Calculations on dissociative electron attachment to gas-phase SiH2(OH)2 forming OH⁻ and SiH2(OH) with B2GP-PLYP-D3(BJ)//ωB97X-D3(BJ) (remark: not checked against measurements) yield a thermodynamic energy threshold E_thr at 0 K of 3.82 eV.

Calculations on the reaction CH3CNHCH3* → CH3CNHCH2* + H* on Ni/Si-terminated NiSi(111) with RPBE//rev-vdW-DF2 yield an activation energy from the adsorbed reactant of 1.72 eV.

Calculations on Ta/N co-doped Hf0.5Zr0.5O2 (antipolar o-phase, Pbca, 6.25% Ta on cation sites, 3.12% N on anion sites) (zero stress, one Hf15Zr15Ta2O62N2 special quasirandom structure (SQS)) with LDA (remark: not checked against measurements) yield a theoretical band-gap energy (counting any defect levels) of 3.39 eV.

Calculations on the Mo(CO)6/Mo(110) adsorption system with rev-vdW-DF2 yield a shortest Mo-Mo bond length at the adsorbate/surface interface of 2.73 angstrom, a d(C_ads–Mo_surf), shortest of 2.02 angstrom, a d(O_ads–Mo_surf), shortest of 2.11 angstrom, a d_max(Mo-C) within the adsorbate of 2.51 angstrom and a d_max(C-O) within the adsorbate of 1.37 angstrom.